DFT results

Task: estimate the r²SCAN+rVV10 result for Ba4Co2S4I5 [I4/m].
Answer: c-axis hole effective mass 1.0 m₀

Q: What does r²SCAN+rVV10 give for C6H9FO4 [P212121]?
A: The c-axis hole effective mass is 8.9 m₀, the a-axis hole effective mass is 9.4 m₀ and the mh* along b is 9.4 m₀.

Q: What does r²SCAN+rVV10 give for Rb3Sm2HoTe6 [C2/m]?
A: The a-axis hole effective mass is 0.38 m₀, the mh* along b is 0.38 m₀ and the effective mass of holes along c* is 2.4 m₀.

Task: estimate the r²SCAN+rVV10 result for C7H5Cl2FN2O3 [P-1].
Answer: hole mass 10° off the a-axis 4.3 m₀, hole effective mass at 18° from [01−1] 16 m₀ and hole effective mass at 14° from [011] 41 m₀

Task: estimate the r²SCAN result for BaZn2F6 [P-31m].
Answer: in-plane (ab) hole effective mass 8.6 m₀ and c-axis hole effective mass 42 m₀

Q: What does r²SCAN give for CaBi2ZrO6 [R3]?
A: The in-plane (ab) hole effective mass is 9.5 m₀ and the c-axis hole effective mass is 11 m₀.

Task: estimate the r²SCAN result for K3Mg2HgF9 [P-3m1].
Answer: in-plane (ab) hole effective mass 6.3 m₀ and c-axis hole effective mass 25 m₀

Q: What does r²SCAN give for In2O3 [R-3]?
A: The in-plane (ab) hole effective mass is 3.0 m₀ and the c-axis hole effective mass is 3.1 m₀.

Q: What does r²SCAN give for Li3Cu3MnO8 [R-3m]?
A: The in-plane (ab) hole effective mass is 2.3 m₀.

Task: estimate the r²SCAN+rVV10 result for C14H18O6 [P-1].
Answer: a-axis hole effective mass 3.5 m₀

Task: estimate the r²SCAN+rVV10 result for Sr8P5Br [I-4].
Answer: in-plane (ab) hole effective mass 0.93 m₀ and c-axis hole effective mass 1.2 m₀

Task: estimate the r²SCAN result for RbPuO3(SeO3) [P1].
Answer: effective mass of holes at 6° to the c-axis 3.2 m₀ and hole mass 6° off the bc-plane normal 4.9 m₀

Q: What does r²SCAN+rVV10 give for Tb4OsCl4 [C2/c]?
A: The c-axis hole effective mass is 0.64 m₀, the mh* along b is 8.5 m₀ and the a-axis hole effective mass is 8.7 m₀.

Task: estimate the r²SCAN+rVV10 result for Tl2Bi2US6 [C2/m].
Answer: hole mass 7° off the a-axis 5.1 m₀, mh* along b 29 m₀ and valence-band hole effective mass at an angle of 7° to the reciprocal axis c* 42 m₀

Task: estimate the r²SCAN result for Ba3In(BO3)3 [R-3].
Answer: in-plane (ab) hole effective mass 9.9 m₀ and c-axis hole effective mass 25 m₀

Q: What does r²SCAN+rVV10 give for SrGdCuTe2Se [Cmcm]?
A: The a-axis hole effective mass is 0.35 m₀, the mh* along b is 0.66 m₀ and the c-axis hole effective mass is 1.6 m₀.